DFT results

trigonal Hf4SnS7Se3 (#156) (+2.4% uniaxial strain along [11-20]) was studied in HSE06+D3, where its lattice constant a equals 3.672 Å, its lattice constant c equals 30.55 Å, its density equals 5.939 g/cm³, its mean distance to the nearest neighbour equals 2.557 Å, its shortest distance from Se to its first shell of neighbours equals 2.645 Å and its longest distance from Se to its first shell of neighbours equals 2.673 Å.